PBEsol on r2SCAN geometries predicts that interstitial H (0.4 Å outside the electrode's outer plane that the polarization points towards; nearest its centre are H at 0.0 Å, W at 1.9 Å and W at 1.9 Å) in a stack of orthorhombic Hf0.5Zr0.5O2 between W(001) electrodes with 6.0 more O per nm² (remark: atoms' shifts narrowly missed their lab check; one small model of the interface; the stack has a lower, rebuilt form) has a defect-induced W 4f core-level binding-energy shift without final-state effects, for an individual atom 2.9 Å from the defect centre of -0.05 eV, a defect-induced W 4f core-level binding-energy shift without final-state effects, for an individual atom 3.0 Å from the defect centre of 0.00 eV, a defect-induced W 4f core-level binding-energy shift without final-state effects, for an individual atom 3.1 Å from the defect centre of 0.03 eV, a defect-induced W 4f core-level binding-energy shift without final-state effects, for an individual atom 3.8 Å from the defect centre of -0.05 eV, a defect-induced W 4f core-level binding-energy shift without final-state effects, for an individual atom 3.9 Å from the defect centre of -0.02 eV and a change in W 4f binding energy on introducing the defect (initial-state model, 2-atom average at 4.0 Å from the defect centre) of -0.01 eV.